## amorphous SiO2 surface with an OH density of 4.1 nm⁻², reaction O-H* + MoOCl4 → O-MoOCl3* + HCl at a full inhibitor layer of acetic acid (bound by AcOH + OH* → C2H3O2* + H2O; 3.4 per nm²), less one molecule per cell,, 1.45 nm² cell, gas at 10 Pa
transition-state theory on r2SCAN+rVV10 results
remark: not checked against measurements; one patch of a glass that a learned potential made; the slab has a lower form; with estimated vibrations
k_B T² d ln k/dT for the reaction from the adsorbed state at 400 °C: 1.18 eV
log10 A (s⁻¹), reaction from the adsorbed state, 400 °C: 13.2
log10 of the rate constant from the adsorbed state in s⁻¹ at 400 °C: 4.4
lg(k_rev/s⁻¹), T = 400 °C: 7.2
log10 of the fraction of impinging molecules that react at 400 °C: -5.8

## amorphous HfO2 surface with an OH density of 6.7 nm⁻², reaction C3H7Cl2OSi* + H2O → C3H8Cl2OSi + OH* at a full inhibitor layer of trichloro(propyl)silane (bound by Si(nPr)Cl3 + H* → SiC3H7Cl2* + HCl; 2.5 per nm²), 1.19 nm² cell, gas at 10 Pa
transition-state theory on HSE06-D3(BJ)//r2SCAN+rVV10 results
remark: r2SCAN+rVV10 missed its lab check on layers' densities and losses; one patch of a glass that a learned potential made
k_B T² d ln k/dT for the reaction from the adsorbed state at 250 °C: 0.93 eV
log10 of the rate constant from the adsorbed state in s⁻¹ at 250 °C: 2.7
lg(k_rev/s⁻¹), T = 250 °C: 10.4
E_a for desorption of the gaseous product (Arrhenius, 250 °C): 0.89 eV
decadic logarithm of the rate constant for release of the gaseous product from the surface in s⁻¹ at 250 °C: 10.1
log10 of the fraction of impinging molecules that react at 250 °C: -8.1

## clean W(110) surface, reaction AlCl3 → AlCl2* + Cl* at a full inhibitor layer of butanethiol (bound by BuSH → C4H9* + S* + ½ H2; 2.7 per nm²), 1.48 nm² cell, gas at 10 Pa
transition-state theory on r2SCAN+rVV10 results
remark: not checked against measurements; an unconfirmed saddle; the inhibitors move aside, over an unknown barrier; with estimated vibrations
k_B T² d ln k/dT for the reaction from the adsorbed state at 250 °C: 0.40 eV
log10 A (s⁻¹), reaction from the adsorbed state, 250 °C: 13.1
log10 of the rate constant from the adsorbed state in s⁻¹ at 250 °C: 9.2
lg(k_rev/s⁻¹), T = 250 °C: 9.6
log10 of the gross forward rate per site in s⁻¹ at 250 °C, not corrected for the reverse reaction: 4.3

## bare TiN(100) slab, reaction GaCl3 → GaCl2* + Cl*, 1.16 nm² cell, gas at 10 Pa
transition-state theory on optB88-vdW//r2SCAN+rVV10 results
remark: r2SCAN+rVV10 missed its lab check on sticking probabilities; a higher saddle may lie on the way; other bonds change too; the adsorbed molecule has a nearly broken bond; the saddle may be that of another motion
k_B T² d ln k/dT for the reaction from the adsorbed state at 250 °C: 0.50 eV
log10 of the rate constant from the adsorbed state in s⁻¹ at 250 °C: 7.0
log10 of the gross forward rate per site in s⁻¹ at 250 °C, not corrected for the reverse reaction: 4.2

## a-Si3N4 with an areal density of 4.3 per nm² for NH2 and 4.3 per nm² for NH, reaction [C7H5O2]* + HfCl4 → Cl* + [C7H5O2]HfCl3 at a full inhibitor layer of benzoic acid (bound by PhCOOH + NH2* → C7H5O2* + NH3; 4.3 per nm²), 1.16 nm² cell, gas at 10 Pa
transition-state theory on ωB97M-V//r2SCAN+rVV10 results
remark: not checked against measurements; a higher saddle may lie on the way; its edge-sharing tetrahedra may be unusually reactive; one patch of a glass that a learned potential made; the slab has a lower form; with estimated vibrations
k_B T² d ln k/dT for the reaction from the adsorbed state at 250 °C: 2.46 eV
log10 of the rate constant from the adsorbed state in s⁻¹ at 250 °C: -12.9
lg(k_rev/s⁻¹), T = 250 °C: -2.7
log10 of the fraction of impinging molecules that react at 250 °C: -25.7

## clean Ru(0001) surface, reaction [C7H5O]* + Hf(NMe2)4 → NMe2* + [C7H5O]Hf(NMe2)3* (Hf(NMe2)4 = tetrakis(dimethylamido)hafnium) at a full inhibitor layer of benzaldehyde (bound by benzaldehyde → C7H5O* + ½ H2; 2.5 per nm²), less one molecule per cell,, 1.57 nm² cell, gas at 10 Pa
transition-state theory on rev-vdW-DF2//r2SCAN+rVV10 results
remark: not checked against measurements; from a constrained structure, not a true saddle; the true top may be higher; with estimated vibrations
k_B T² d ln k/dT for the reaction from the adsorbed state at 250 °C: 0.10 eV
log10 of the rate constant from the adsorbed state in s⁻¹ at 250 °C: 12.1
lg(k_rev/s⁻¹), T = 250 °C: 3.7
log10 of the gross forward rate per site in s⁻¹ at 250 °C, not corrected for the reverse reaction: 0.1

## amorphous Al2O3 surface with an OH density of 7.2 nm⁻², reaction OH* + nPrCOOH → C4H7O2* + H2O (nPrCOOH = butanoic acid), 1.11 nm² cell, gas at 10 Pa
transition-state theory on rev-vdW-DF2//r2SCAN+rVV10 results
remark: this method missed its lab check on sticking probabilities; one patch of a glass that a learned potential made; the slab has a lower form; with estimated vibrations
k_B T² d ln k/dT for the reaction from the adsorbed state at 250 °C: 0.53 eV
log10 of the rate constant from the adsorbed state in s⁻¹ at 250 °C: 7.7
lg(k_rev/s⁻¹), T = 250 °C: 11.6
log10 of the fraction of impinging molecules that react at 250 °C: 0.0

## Si(100)-(2×1), with one H on each dimer atom, reaction Ru(cymene)(chd) → Ru(cymene)* + chd (Ru(cymene)(chd) = (1,3-cyclohexadiene)(p-cymene)ruthenium), 1.18 nm² cell, gas at 10 Pa
transition-state theory on r2SCAN+rVV10 results
remark: this method missed its lab check on sticking probabilities; a lower path may exist; crowded by its periodic images
k_B T² d ln k/dT for the reaction from the adsorbed state at 250 °C: 1.46 eV
log10 A (s⁻¹), reaction from the adsorbed state, 250 °C: 13.0
log10 of the rate constant from the adsorbed state in s⁻¹ at 250 °C: -1.0
log10 of the fraction of impinging molecules that react at 250 °C: -13.1